First-principles data

Task: estimate the HSE06 result for Pt2PbSrBa2O6 (Cm, no. 8).
Answer: formation energy -1.7 eV/atom